Computed values

CsPbIBr2 in Pmn21 / PBEsol (remark: doubtful) / directional harmonic mean hole mass ⟨1/mh*⟩⁻¹ 1.482 m₀
SnAuSbTe3 in P21/m, (010) surface plane, 8.6 Å film / PBEsol / surface energy per unit area 0.29 J/m^2
AlLa3O6 in Cmc21, Se_O center (site 3 of 4), 1 in 24 / HSE06 / ΔE_sub 3.73 eV
MgIn6Sn2 in P-3m1, (11-20) surface, 7.8 Å film / HSE06 (remark: doubtful: it includes the strain energy of another functional's geometry) / surface energy per unit area 0.32 J/m^2
Mg2CdZnTe4 in R3m, neutral Te vacancy (next to 1 Cd and 3 Zn), 32-atom cell, from the pure elements / HSE06 / ΔEf 3.04 eV
FeMo2B2 in P4/mbm, Zn_Fe center, 1 in 6 / r2SCAN / electronic density of states near the Fermi level (within about 0.4 eV) 0.450 states/eV per atom / spin polarization ratio near the Fermi energy 8.80 % / net spin magnetic moment per cell 13.39 Bohr magnetons / largest atomic spin magnetic moment 2.524 Bohr magnetons
trilayer nickelate Ni3La4O8, Se_Ni center (site 2 of 2), 1 in 6 / PBEsol (remark: doubtful) / spin polarization ratio near the Fermi energy -30.85 %
CoTeI in C2/m / HSEsol / calculated minimum vertical band gap 1.240 eV
Mg2Cu4SiGeSe8 in Amm2 / SCAN (remark: doubtful: it includes the strain energy of another functional's geometry) / enthalpy of formation -0.58 eV/atom
Hf2SnS4Se2 in Cm, sheet, 1 layer / GLLB-SC / calculated minimum vertical band gap 2.268 eV
Mg2Zn3SSe4 in Cm / HSEsol / calculated minimum vertical band gap 2.737 eV / directional harmonic mean hole mass ⟨1/mh*⟩⁻¹ 0.438 m₀
Eu2SiS4 in P21/m / PBEsol / largest atomic spin magnetic moment 6.851 Bohr magnetons
BaCs2I4 in C2/m, (100) surface plane, 13.4 Å film / HSE06 / surface energy per unit area 0.07 J/m^2
AgYBaSSe2 in Cmcm, Sb_Se center, 1 in 12 / r2SCAN+rVV10 (remark: doubtful) / net spin magnetic moment per cell 1 Bohr magnetons / largest atomic spin magnetic moment 0.279 Bohr magnetons
Ga5InAsSb5 in P3m1, neutral Sb_Ga center (site 5 of 5), 36-atom cell, from the pure elements / r2SCAN / ΔEf 2.04 eV
CaTiO3 in R-3, (10-11) surface, 8.7 Å film / LDA (remark: doubtful: it includes the strain energy of another functional's geometry) / surface energy per unit area 1.22 J/m^2
NbZr4C4, (001) film, about 9 Å thick (on the ordered crystal's own axes) / optB88-vdW / electronic density of states near the Fermi level (within about 0.2 eV) 0.421 states/eV per atom
Ca4PdO6 in R-3c / HSEsol / calculated widest band gap in the vicinity of the Fermi level 3.545 eV / calculated HOMO-LUMO energy gap ΔEHL 3.545 eV
Nb14WZn in P4/mmm, neutral Zn-on-Nb antisite (site 2 of 5), 32-atom cell / HSE06 / electronic density of states near the Fermi level (within about 0.4 eV) 0.818 states/eV per atom
SnRuCa in P4/nmm, (100) surface plane, 6.8 Å film / TASK / electronic density of states near the Fermi level (within about 0.2 eV) 0.604 states/eV per atom
Fe2Co2PtNi in P-3m1, (10-10) surface, 7.0 Å film / WC (remark: doubtful: the cells may differ in a second way, such as a distortion that only some of them made, so their differences needn't come from the stated change) / electronic density of states near the Fermi level (within about 0.2 eV) 0.917 states/eV per atom / spin polarization ratio near the Fermi energy -57.31 % / largest atomic spin magnetic moment 2.736 Bohr magnetons
Al2Ca3O6 in I4/mmm, (101) surface plane, 7.2 Å film / HSE06 / surface energy per unit area 0.96 J/m^2
MoCuO4-III / vdW-DF-cx (remark: not the ground state) / largest atomic spin magnetic moment 0.001 Bohr magnetons
Zn3Cu2Y in P6/mmm, Sc_Y center, 1 in 6 / HSE06 / electronic density of states near the Fermi level (within about 0.4 eV) 0.395 states/eV per atom